Calculated properties

According to r2SCAN + transition-state theory with a kT/h prefactor, a Ga dangling bond with two As and one O back-bond near the Al2O3/Ga-terminated GaAs(001) interface (0.5 Å into the GaAs from interface 2, the lower cation-terminated (001) face of GaAs against Al2O3, total charge +1, reaction: Ga-H + H on an anion → bare Ga + H2) (remark: one path at one site in one model; not checked against measurements) has a common logarithm of the forward rate coefficient in s⁻¹, with zero-point correction, at 125 °C of 4.9, a common logarithm of the forward rate coefficient in s⁻¹, with zero-point correction, at 400 °C of 8.4, a log10 of the ZPE-corrected reverse rate constant in s⁻¹ at 125 °C of 9.5 and a log10 of the ZPE-corrected reverse rate constant in s⁻¹ at 400 °C of 11.1.